DFT results

## the gas-phase reaction TaF4(OEt) → TaF4(OH) + C2H4
ωB97M(2)//PBE0-D3(BJ) results
remark: not checked against measurements
298 K reaction enthalpy: 77.1 kJ/mol

## gas-phase reaction CH3CH(CH3)CHC(CH3)CH3 → CH3CHCHC(CH3)CH3 + CH3
ωB97M-V//PBE0-D3(BJ) results
ΔH_r(T = 298 K): 303.9 kJ/mol